First-principles data

At the harmonic transition-state theory on optB88-vdW//rev-vdW-DF2 level, the formation of adsorbed carbon and boron atoms from BC adsorbed on Rh(211) (remark: the same calculation in rev-vdW-DF2 missed its lab check on barriers) shows a log10 kf(200 °C) in s⁻¹ of 7.3, a log10 kf(300 °C) in s⁻¹ of 8.3, a log10 kf(400 °C) in s⁻¹ of 9.0 and a log10(k_rev/s⁻¹) at 300 °C, per site at unit coverages of 2.5.
At the harmonic transition-state theory on rev-vdW-DF2 level, CH3 loss from Si(CH3)3(OC(CH3)(CHC(CH3)(O)))* to give Si(CH3)2(OC(CH3)(CHC(CH3)(O)))* and CH3* on Ru(0001) (remark: this method missed its lab check on barriers) shows a log10 kf(200 °C) in s⁻¹ of 2.8, a log10 kf(300 °C) in s⁻¹ of 4.4, a log10 kf(400 °C) in s⁻¹ of 5.6, a log10(k_rev/s⁻¹) at 300 °C, per site at unit coverages of -1.3 and a common logarithm of the reaction probability per molecule striking the surface from the gas at 300 °C of 0.0.
At the harmonic transition-state theory on r²SCAN+rVV10//rev-vdW-DF2 level, HCOOH* → HCO* + OH* on Ir(211) (remark: the same calculation in rev-vdW-DF2 missed its lab check on barriers) shows a log10 kf(200 °C) in s⁻¹ of 7.2, a log10 kf(300 °C) in s⁻¹ of 8.0, a log10 kf(400 °C) in s⁻¹ of 8.5, a log10(k_rev/s⁻¹) at 300 °C, per site at unit coverages of -0.9 and a common logarithm of the reaction probability per molecule striking the surface from the gas at 300 °C of 0.0.
According to harmonic transition-state theory on r²SCAN+rVV10//rev-vdW-DF2, Mo(110): cyclo[C(CH2CH3)CH2CH2CH2CH2CH]* → cyclo[C(CH2CH3)CH2CH2CH2CHCH]* + H* (remark: the same calculation in rev-vdW-DF2 missed its lab check on barriers) has a log10 kf(200 °C) in s⁻¹ of 12.2, a log10 kf(300 °C) in s⁻¹ of 12.4, a log10 kf(400 °C) in s⁻¹ of 12.5, a log10(k_rev/s⁻¹) at 300 °C, per site at unit coverages of 5.7 and a common logarithm of the reaction probability per molecule striking the surface from the gas at 300 °C of 0.0.
At the harmonic transition-state theory on rev-vdW-DF2 level, Al(N(CH3)2)Br* → Al(N(CH3)2)* + Br* on Al-terminated Al3Ta(110) (remark: this method missed its lab check on barriers) shows a log10 kf(200 °C) in s⁻¹ of 5.7, a log10 kf(300 °C) in s⁻¹ of 7.0, a log10 kf(400 °C) in s⁻¹ of 7.8 and a log10(k_rev/s⁻¹) at 300 °C, per site at unit coverages of 13.0.
According to harmonic transition-state theory on optB88-vdW//rev-vdW-DF2, cyclo[C(CH2CH3)(SiCl2)CHCHCHCH]* → EtCp* + SiCl2* on Ni/Si-terminated NiSi(111) (remark: the same calculation in rev-vdW-DF2 missed its lab check on barriers; a lower path, on which other bonds change too, may exist; a much lower path may exist) has a log10 kf(200 °C) in s⁻¹ of -3.6, a log10 kf(300 °C) in s⁻¹ of -0.5, a log10 kf(400 °C) in s⁻¹ of 1.6 and a log10(k_rev/s⁻¹) at 300 °C, per site at unit coverages of -5.7.
According to harmonic transition-state theory on r²SCAN+rVV10//rev-vdW-DF2, the reaction cyclo[CH(SiI)CHCHCHCH]* → (Cp)* + SiI* on Si-terminated tetragonal MoSi2(112) (remark: the same calculation in rev-vdW-DF2 missed its lab check on barriers) has a log10 kf(200 °C) in s⁻¹ of 2.7, a log10 kf(300 °C) in s⁻¹ of 4.5 and a log10 kf(400 °C) in s⁻¹ of 5.8.
At the harmonic transition-state theory on optB88-vdW//rev-vdW-DF2 level, CCHCHCHC(ads) → CCHCHCC(ads) + H(ads) on RhAl(110) with mixed Al/Rh termination (remark: the same calculation in rev-vdW-DF2 missed its lab check on barriers) shows a log10 kf(200 °C) in s⁻¹ of -4.7, a log10 kf(300 °C) in s⁻¹ of -1.6, a log10 kf(400 °C) in s⁻¹ of 0.5 and a log10(k_rev/s⁻¹) at 300 °C, per site at unit coverages of 1.6.